A Ba-on-K substitution in KPbF2Br (C2/c) (1 of 6 replaced) was studied in PBEsol, where its ΔE_sub equals -0.38 eV. A W-on-Pd substitution in Pd2B (palladium boride) (Pnnm) (1 of 16 replaced) was studied in HSE06, where its ΔE_sub equals 2.61 eV. A Ga-on-Cd substitution (site 6 of 7) in MgCd7SSe7 (P3m1) (1 of 21 replaced) was studied in PET-OMat-S (machine-learned potential), where its ΔE_sub equals 0.55 eV. A Mn-on-Rh substitution in RhTeBr (P3m1) (1 of 9 replaced) was studied in rVV10, where its ΔE_sub equals 0.33 eV.